DFT results

* Cu3Al (Pmmn, #59), Al_Cu-V_Cu pair, with lattice parameters ordered a < b: RPBE (remark: the same calculation in r2SCAN missed its lab check on diffusion in compounds) effective energy of formation of the defect at 300 °C, stoichiometric crystal 1.16 eV
* amorphous SiO2 with 4.1 OH per 100 Å² of surface, reaction [C4H12NSi]* + Ru(acac)2(CO)2 → [C4H12NSi]Ru(acac)2(CO)* + CO (Ru(acac)2(CO)2 = bis(acetylacetonato)dicarbonylruthenium) at a full inhibitor layer of bis(dimethylamino)dimethylsilane (bound by SiMe2(NMe2)2 + H* → SiC4H12N* + C2H7N; 2.1 per nm²), less one molecule per cell,, 1.45 nm² surface unit cell: HSE06-D3(BJ)//r2SCAN+rVV10 (remark: not checked against measurements; one patch of a glass that a learned potential made; the reference layer relaxed to a lower form; the slab has a lower form) transition-state energy referenced to the reactants at infinite separation 1.29 eV, reaction barrier from the adsorbed state 2.47 eV, reaction energy from the separated reactants to the adsorbed products 0.30 eV, net reaction energy with reactants and products at infinite separation 0.30 eV
* reaction 2 NH2* → NH3* + NH* on N-terminated ε-TaN(10-11): r2SCAN+rVV10//rev-vdW-DF2 (remark: the same calculation in rev-vdW-DF2 missed its lab check) activation energy Ea (reference: reactants adsorbed separately) 1.38 eV
* Ru (0001), bare, (cyclopentadienyl)tris(dimethylamido)hafnium adsorbed on a full inhibitor layer of ethanol (bound by EtOH → C2H5O* + ½ H2; 5.7 per nm²), 10 Pa gas pressure, 1.57 nm² cell: transition-state theory on rev-vdW-DF2//r2SCAN+rVV10 (remark: not checked against measurements; with estimated vibrations) base-10 logarithm of the equilibrium fractional coverage of the intact adsorbate at 250 °C, without reactions -10.8